DFT results

Task: estimate the HSE06 on r²SCAN geometries result for an O atom (bonded to 1 In, 1 Ga and 1 Zn; 2.76 Å from the defect) at an O vacancy holding one H (charge -1; as H on metal; the missing O was bonded to 2 In and 1 Ga; nearest metals Zn at 1.5 Å, In at 1.9 Å, Zn at 2.1 Å, Zn at 2.6 Å and Ga at 3.0 Å) in a-InGaZnO₄ (cooling rate 270 K/ps) (remark: such values missed their lab check; a learned potential made the glass; metals trap two of the electrons, and in HSE06 such forms are almost never as stable as charge +1; includes a lasting rearrangement of the glass).
Answer: C_Q (e²qQ/h) of ¹⁷O 6.37 MHz